## RbKNaSb (space group P63mc)
HSE06 hybrid DFT results
energy at which optical absorption first reaches 10 per micrometre: 2.013 eV
reflectivity R(λ = 589 nm): 31.46 %
optical constant n at 589 nm: 3.400
k at 589 nm: 0.694
optical constant n at 193 nm: 0.782
k at 193 nm: 0.867

## Si5Ge6C (space group Pm, #6)
r2SCAN+SOC results
average volume per atom: 19.6 A^3/atom

## SrNbSb2 (space group R-3m, #166)
PET-OMAD-S (machine-learned potential) results
average volume per atom: 27.0 A^3/atom

## Xe (space group P63/mmc, #194), pressurized to 4.5 GPa
DFT-LDA results
lowest ω_opt(Γ) (< 0 if imaginary): 47.11 cm⁻¹

## TiNi4In3 (space group I4/mmm)
BEEF-vdW results
average volume per atom: 15.3 A^3/atom

## ordered Ga0.5Al0.5P0.5As0.5 (space group P3m1, #156), (0001) in-plane biaxial strain of +1.5%
GFN1-xTB (tight binding) results
average volume per atom: 22.8 A^3/atom

## K2TiWN4 (space group I-4, #82)
MACE-MPA-0 (machine-learned potential) results
elastic constant C44: 18.31 GPa
VRH Poisson's ratio: 0.318
polycrystalline longitudinal elastic wave velocity vl: 4.117 km s⁻¹
transverse acoustic velocity vT in polycrystalline form: 2.127 km s⁻¹
elastic-constant Debye temperature TD: 270.5 K

## CsH3Zn2S2O10 (space group C2/m)
DFT (PBEsol) results
conduction-band effective mass: 0.50 m_0

## TaZn2 (space group Fd-3m, #227)
HSE06 hybrid DFT results
calculated Eg: 0.00 eV

## RbKS (space group Pnma, #62)
HSE06 hybrid DFT results
remark: doubtful: it includes the strain energy of another functional's geometry
formation energy: -1.10 eV/atom

## V2NiAs (space group P21/m, #11)
r2SCAN meta-GGA results
average volume per atom: 13.2 A^3/atom

## CdHgZn2S4 (space group Pm)
evGW@r2SCAN results
calculated smallest valence-to-conduction band gap at the same k-point: 2.303 eV

## Cu5Au5Sn2 (space group P2), at 5 GPa
DFT (PBEsol) results
average volume per atom: 15.0 A^3/atom

## PbSi5Ge6 (space group P3m1, #156), pressurized to 1.5 GPa
DFT (PBEsol) results
DOS within ~0.4 eV of EF: 0.169 states/eV per atom

## InGa2 (space group I4/mmm, #139), (001) biaxial strain, ε∥ = +3%, ε⊥ = 0
HSE06 hybrid DFT results
calculated Eg: 0.00 eV

## WO3 (space group P-421m), +4.5% shear strain between [110] and [001]
CHGNet 0.3.0 (machine-learned potential) results
elastic strain energy: 4.292 meV/atom
shear stress τ: 2.084 GPa

## BaPt2Sb2 (space group I4/mmm)
SG4 results
lowest ω_opt(Γ) (< 0 if imaginary): -61.55 cm⁻¹

## TiVS2 (space group P-3m1, #164)
DFT-LDA results
remark: doubtful: it includes the strain energy of another functional's geometry
energy relative to the P-31m ordering: -0.663 meV/atom

## GeSb6S10 (space group R-3m, #166), (0001) in-plane biaxial strain of -3%
rev-vdW-DF2 results
calculated Eg: 0.41 eV

## Au2CdSiSeTe3 (space group P1, #1)
EV93 results
conduction-band effective mass: 0.35 m_0

## Co6NiSn2Si2 (space group P3m1, #156), fixed Co6NiGe2Si2 cell
DFT (PBEsol) results
DOS within ~0.4 eV of EF: 0.912 states/eV per atom
degree of spin polarisation around EF: -15.06 %
largest on-site spin moment: 0.558 Bohr magnetons

## NbMoSe4 (space group Pmma, #51)
rVV10 results
bulk modulus: 48 GPa

## ordered Sn0.25Ge0.75Se0.75Te0.25 (space group Pm, #6), under +2.25% shear between [010] and [100]
DFT-LDA results
calculated smallest valence-to-conduction band gap at the same k-point: 0.317 eV

## C2H12N12O4 (space group C2/c, #15)
DFT-LDA results
conduction-band effective mass: 7.18 m_0